{"formula": "cubic Rh", "sg": "Fm-3m", "case": "cleavage along a (111) plane doped with Se at Rh sites, Se areal density 4.0 nm⁻², i.e. 1 per 4 in-plane primitive cells, uncharged cell, interlayer spacing 2.19 Å at the cut", "xc": "r2SCAN+rVV10 on r2SCAN geometries", "remark": "not checked against measurements; r2SCAN probably overstates the clean faces' magnetism", "rigid ΔW_sep per Se atom (doped minus pure crystal) [eV]": -1.78, "critical stress σc for rigid cleavage, estimated at the r²SCAN peak-stress opening [GPa]": 28.1, "estimated change in peak cohesive stress (σ_max − σ_max,pure)/σ_max,pure at the r2SCAN peak-traction opening [%]": -24.1}